Computed values

- Ba2Mn(BO3)2 (R-3m): r²SCAN+U highest phonon frequency 1318 cm-1, highest longitudinal phonon frequency at gamma 1318 cm-1, mean phonon frequency 437 cm-1, Debye temperature of the mean phonon frequency 838 K, widest phonon gap 250 cm-1, zero point energy 81.2 meV/atom
- Pd5InP (P4/mmm, No. 123): DFT-r2SCAN rms displacement along one axis at 298 K (Pd) 0.078 Å, rms displacement along one axis at 298 K (In) 0.078 Å, rms displacement along one axis at 298 K (P) 0.073 Å
- Ba4As2S (I-42d, No. 122): HSE06+SOC undoped conductivity over relaxation time (a, 900 K) 0.00016 ×10¹⁸ per Ω m s, undoped conductivity over relaxation time (c, 900 K) 0.00019 ×10¹⁸ per Ω m s
- NiCrTiS4 (Imma, No. 74): DFT-r2SCAN energy of formation -1.12 eV per atom